Computed values

Compound; Space group; Case; Theory; Remark; Hole mass (harmonic mean over directions) [m_e]
HfO2; Pa-3, cubic; in the PtO2 lattice; M06-SX; doubtful; 0.925
CO2; P42/mnm; at 0.5 GPa; PBEsol+D3; doubtful; 3.116
LaCuF6; R-3m, rhombohedral; -; TASK; doubtful; 1.602
Bi2CuAgO4; P-6m2; -; LDA; -; 1.473